According to r2SCAN, AgAuSn in I4/mmm (+3% uniaxial strain along [110], other dimensions held) has a density of states within about 0.2 eV of the Fermi level of 0.334 states/eV per atom.
At the PBEsol level, Bi-I (+1.5% (0001) biaxial strain) (remark: doubtful: the k-mesh, or the interpolation on it, may be too coarse) shows a density of states within about 0.2 eV of the Fermi level of 0.047 states/eV per atom.